DFT results

rhombohedral InSb2Te4 (space group R-3m, No. 166) by r2SCAN → relative increase in electrical resistivity with temperature at 300 K 0.34 % per K, ρ(77 K) 62 μΩ·cm, 8 nm wire resistivity at 300 K along the best of three axes 260 μΩ·cm, current-weighted carrier mean free path ℓ (300 K) 1.4 nm, Drude relaxation time at 300 K 2.9 fs, electronic thermal conductivity from the Wiedemann–Franz law at 300 K 2.8 W/m-K
hexagonal WNiP2 (space group P6_3/mmc, No. 194) by PBEsol+SOC → relative increase in electrical resistivity with temperature at 300 K 0.38 % per K, ρ(77 K) 3.6 μΩ·cm, 8 nm wire resistivity at 300 K along the best of three axes 43 μΩ·cm, current-weighted carrier mean free path ℓ (300 K) 9.9 nm, Drude relaxation time at 300 K 16 fs, electronic thermal conductivity from the Wiedemann–Franz law at 300 K 31 W/m-K
Ta4NiP (space group P4/mcc) by r2SCAN → relative increase in electrical resistivity with temperature at 300 K 0.37 % per K, ρ(77 K) 9.2 μΩ·cm, 8 nm wire resistivity at 300 K along the best of three axes 46 μΩ·cm, current-weighted carrier mean free path ℓ (300 K) 3.0 nm, Drude relaxation time at 300 K 8.2 fs, electronic thermal conductivity from the Wiedemann–Franz law at 300 K 13 W/m-K
Ni3Sn (space group P63/mmc) by r2SCAN → relative increase in electrical resistivity with temperature at 300 K 0.37 % per K, ρ(77 K) 1.7 μΩ·cm, 8 nm wire resistivity at 300 K along the best of three axes 14 μΩ·cm, current-weighted carrier mean free path ℓ (300 K) 12 nm, Drude relaxation time at 300 K 26 fs, electronic thermal conductivity from the Wiedemann–Franz law at 300 K 64 W/m-K
tetragonal La2Ni4GeP3 (space group P-4m2, No. 115) by r2SCAN → relative increase in electrical resistivity with temperature at 300 K 0.36 % per K, ρ(77 K) 8.0 μΩ·cm, 8 nm wire resistivity at 300 K along the best of three axes 56 μΩ·cm, current-weighted carrier mean free path ℓ (300 K) 4.2 nm, Drude relaxation time at 300 K 7.6 fs, electronic thermal conductivity from the Wiedemann–Franz law at 300 K 16 W/m-K
Heusler Cu2TiAl by r2SCAN → relative increase in electrical resistivity with temperature at 300 K 0.37 % per K, ρ(77 K) 2.4 μΩ·cm, 8 nm wire resistivity at 300 K along the best of three axes 25 μΩ·cm, current-weighted carrier mean free path ℓ (300 K) 7.6 nm, Drude relaxation time at 300 K 13 fs, electronic thermal conductivity from the Wiedemann–Franz law at 300 K 47 W/m-K
YRh4Ge2 (space group Pnma) by PBEsol → relative increase in electrical resistivity with temperature at 300 K 0.36 % per K, ρ(77 K) 13 μΩ·cm, 8 nm wire resistivity at 300 K along the best of three axes 58 μΩ·cm, current-weighted carrier mean free path ℓ (300 K) 5.3 nm, Drude relaxation time at 300 K 16 fs, electronic thermal conductivity from the Wiedemann–Franz law at 300 K 9.8 W/m-K
Hf2AlN MAX phase (space group P6_3/mmc, No. 194) by r2SCAN → relative increase in electrical resistivity with temperature at 300 K 0.40 % per K, ρ(77 K) 2.2 μΩ·cm, 8 nm wire resistivity at 300 K along the best of three axes 30 μΩ·cm, current-weighted carrier mean free path ℓ (300 K) 8.7 nm, Drude relaxation time at 300 K 14 fs, electronic thermal conductivity from the Wiedemann–Franz law at 300 K 40 W/m-K
tetragonal BaCuIn2Sn (space group I4mm, No. 107) by PBEsol+SOC → relative increase in electrical resistivity with temperature at 300 K 0.34 % per K, ρ(77 K) 4.3 μΩ·cm, 8 nm wire resistivity at 300 K along the best of three axes 36 μΩ·cm, current-weighted carrier mean free path ℓ (300 K) 9.1 nm, Drude relaxation time at 300 K 11 fs, electronic thermal conductivity from the Wiedemann–Franz law at 300 K 35 W/m-K
BaPtP (space group P213) by r2SCAN → relative increase in electrical resistivity with temperature at 300 K 0.37 % per K, ρ(77 K) 21 μΩ·cm, 8 nm wire resistivity at 300 K along the best of three axes 200 μΩ·cm, current-weighted carrier mean free path ℓ (300 K) 4.8 nm, Drude relaxation time at 300 K 13 fs, electronic thermal conductivity from the Wiedemann–Franz law at 300 K 5.4 W/m-K
tetragonal Mg2Rh4GaSn (space group P4/mmm, No. 123) by r2SCAN → relative increase in electrical resistivity with temperature at 300 K 0.37 % per K, ρ(77 K) 0.61 μΩ·cm, 8 nm wire resistivity at 300 K along the best of three axes 32 μΩ·cm, current-weighted carrier mean free path ℓ (300 K) 57 nm, Drude relaxation time at 300 K 57 fs, electronic thermal conductivity from the Wiedemann–Franz law at 300 K 180 W/m-K
cubic Y4Rh7Sn6 (space group Im-3m, No. 229) by r2SCAN → relative increase in electrical resistivity with temperature at 300 K 0.35 % per K, ρ(77 K) 7.0 μΩ·cm, 8 nm wire resistivity at 300 K along the best of three axes 61 μΩ·cm, current-weighted carrier mean free path ℓ (300 K) 6.7 nm, Drude relaxation time at 300 K 15 fs, electronic thermal conductivity from the Wiedemann–Franz law at 300 K 19 W/m-K